Se substituting for Te in Cu3NiTe4 (P-43m) (1 in 16) was studied in DFT-r2SCAN, where its electronic density of states near the Fermi level (within about 0.4 eV) equals 0.712 states/eV per atom.
A neutral Al vacancy (5-fold site) in La2CuGa4Al3 (P-4m2) (30-atom cell) was studied in r2SCAN+rVV10 (remark: doubtful: the average over energy may be far from the value at the Fermi level itself, and can even change the other way), where its electronic density of states near the Fermi level (within about 0.4 eV) equals 0.286 states/eV per atom.